L21 Co2ZrAl, (100) face, 2 Co termination above ZrAl and, on the other side, ZrAl termination above 2 Co; r2SCAN; averaged surface energy E_surf: 2.54 J/m2; mean tensile surface stress averaged over in-plane directions: 2.8 N/m
hexagonal Laves phase ZrV2, (0001) face, Zr termination above V and, on the other side, 3 V termination above Zr; r2SCAN; averaged surface energy E_surf: 2.21 J/m2; mean tensile surface stress averaged over in-plane directions: -0.4 N/m
hexagonal BaLaPd4Sn2 (space group P-6m2), (0001) face, Pd termination above Sn and, on the other side, Ba termination above Pd; r2SCAN; averaged surface energy E_surf: 0.81 J/m2; mean tensile surface stress averaged over in-plane directions: 0.0 N/m
Th3P4-type La3Se4, (100) face, half a plane of Se termination above La and, on the other side, half a plane of Se termination above 2 La; r2SCAN+rVV10; averaged surface energy E_surf: 0.82 J/m2; mean tensile surface stress averaged over in-plane directions: 0.5 N/m
D022 Mn3Ge, (101) face, Mn termination above Mn and Ge and, on the other side, Mn termination above Ge; r2SCAN; averaged surface energy E_surf: 1.75 J/m2; mean tensile surface stress averaged over in-plane directions: 0.6 N/m
tetragonal Cu3SiO4 (space group I-42m), (111) face, O termination above O and, on the other side, O termination above 2 Cu, 2 O, CuSi and O; r2SCAN; averaged surface energy E_surf: 0.81 J/m2; mean tensile surface stress averaged over in-plane directions: 0.8 N/m
hexagonal UNiGa (space group P-62m), (11-21) face, Ga termination above Ni and, on the other side, 2 Ni termination above 2 U; r2SCAN; averaged surface energy E_surf: 1.42 J/m2; mean tensile surface stress averaged over in-plane directions: 1.5 N/m
rhombohedral HgIn4P4S (space group R3m), (01-120) face, In4P4S termination above Hg and, on the other side, Hg termination above In4P4S; r2SCAN+rVV10; averaged surface energy E_surf: 0.77 J/m2; mean tensile surface stress averaged over in-plane directions: 0.5 N/m
tetragonal Zr2TiInN (space group P4/mmm), (110) face, TiInN termination above 2 Zr and, on the other side, 2 Zr termination above TiInN; r2SCAN; averaged surface energy E_surf: 1.98 J/m2; mean tensile surface stress averaged over in-plane directions: 2.0 N/m
tetragonal BaAgInGe2 (space group I-4m2), (101) face, half a plane of Ba termination above Ag and, on the other side, half a plane of Ba termination above In; r2SCAN; averaged surface energy E_surf: 0.62 J/m2; mean tensile surface stress averaged over in-plane directions: 1.3 N/m
rhombohedral Ba6SrZr(BO3)6 (space group R-3), (02-21) face, 2 O termination above B and, on the other side, B termination above O; r2SCAN; averaged surface energy E_surf: 0.92 J/m2; height of occupied surface states above the valence-band maximum (VBM): 0.78 eV; unoccupied surface-state position below the conduction band edge: 0.55 eV; mean tensile surface stress averaged over in-plane directions: 0.3 N/m
C15 ZrCo2, (110) face, half a plane of Co termination above ZrCo; r2SCAN; averaged surface energy E_surf: 2.41 J/m2; mean tensile surface stress averaged over in-plane directions: 1.5 N/m